{"formula": "MnB", "sg": "Cmcm", "case": "(001) surface, 17.6 Å film", "xc": "DFT-HSE06", "net magnetic moment [μB/atom]": 1.35}
{"formula": "Cs2VCl4Br2", "sg": "I4/mmm", "case": "(1 0 1) slab, film 11.9 angstroms in thickness", "xc": "DFT-PBEsol", "net magnetic moment [μB/atom]": 0.11}
{"formula": "Co5Ni", "sg": "P-62m", "xc": "r2SCAN+rVV10", "net magnetic moment [μB/atom]": 1.58}
{"formula": "Mg5VO6", "sg": "C2/m", "case": "(010) surface, 4.5 Å film", "xc": "DFT-HSE06", "net magnetic moment [μB/atom]": 0.21}
{"formula": "CrZn4", "sg": "I4/m", "xc": "HSE12s", "net magnetic moment [μB/atom]": 0.83}
{"formula": "LiUN2", "sg": "I41/amd", "case": "(0 0 1) slab, film 8.3 angstroms in thickness", "xc": "DFT-PBEsol", "net magnetic moment [μB/atom]": 0.25}
{"formula": "ScTiAg4", "sg": "P4/mmm", "case": "(1 0 1) slab, film 12.8 angstroms in thickness", "xc": "DFT-PBEsol", "net magnetic moment [μB/atom]": 0.18}
{"formula": "Ti2CrCN2", "sg": "Immm", "case": "(0 0 1) slab, film 13.3 angstroms in thickness", "xc": "DFT-r2SCAN", "net magnetic moment [μB/atom]": 0.43}